CrAlSe3 in Cmc2_1, #36, 2D form, 1-layer by MVS → electron affinity 5.58 eV
TaMoCN in P3m1, #156, neutral N self-interstitial, 32-atom simulation cell by DFT (PBEsol) → density of states within about 0.4 eV of the Fermi level 0.326 states/eV per atom
Co5NiAl6 (100) in P2/m, #10, thickness t = 18.0 Å by DFT (PBEsol) → surface energy 2.24 J/m²
europium(III) vanadate, film with its surfaces parallel to the (001) planes, roughly 11 Å in thickness, outermost O sites occupied by S by r2SCAN meta-GGA → density of states within about 0.2 eV of the Fermi level 0.483 states/eV per atom, spin polarisation near the Fermi level 85.34 %, largest spin moment on one atom 6.471 μB
PbGe2Br6 in R-3m, #166, neutral Br vacancy defect (site 1 of 3), 36-atom simulation cell by HSE06 hybrid DFT (remark: doubtful: the cells may differ in a second way, such as a distortion that only some of them made, so their differences needn't come from the stated change) → calculated widest gap near the Fermi level 0.940 eV
Sc6In2N (111) in Fm-3m, #225, thickness t = 10.3 Å by r2SCAN meta-GGA → work function 3.90 eV
mercury(II) selenide, neutral Hg vacancy defect in a sheet, 32-atom simulation cell by DFT (PBEsol) → calculated widest gap near the Fermi level 1.193 eV, calculated gap between filled and empty levels 1.193 eV
ordered GaP0.5As0.5, film with its surfaces parallel to the (110) planes, roughly 10 Å in thickness, outermost As sites occupied by Sb by HISS → electron affinity 3.84 eV
LaSc2Ga4 (001) in Immm, #71, thickness t = 8.8 Å by r2SCAN meta-GGA → work function 3.27 eV
Ba2Au3Zn4Ge in P-4m2, #115, neutral Au antisite on the Zn site (site 1 of 3), 30-atom simulation cell by rev-vdW-DF2 → density of states within about 0.4 eV of the Fermi level 0.450 states/eV per atom
SbVS4 in C2/m, sheet, 1 layer by HSE03 → largest spin moment on one atom 1.763 μB
ordered Sc0.625In0.375N in Pmmm, #47, neutral Sc vacancy defect (site 1 of 2), vs. pure elements, 32 atoms/cell by r2SCAN+SOC (remark: doubtful: it includes the strain energy of another functional's geometry) → defect formation energy 9.77 eV
Nb2Mo3N5 in P-6m2, #187, S substituting for N (site 3 of 3), 1 of 20 replaced by MACE-MPA-0 (machine-learned potential) → substitution energy 1.14 eV
WMnPd14 in P4/mmm, #123, neutral Mn antisite on the Pd site (site 1 of 5), vs. pure elements, 32 atoms/cell by SevenNet-0 (machine-learned potential) → defect formation energy -0.99 eV
Cr2PdTe6, 2D form by r2SCAN meta-GGA → lattice constant a 6.459 Å, height between the outermost atoms 3.286 Å
Sr2Ga2Ge (001) in C2/m, #12, thickness t = 10.5 Å by r2SCAN+D3(BJ)-ATM → calculated band gap 0.00 eV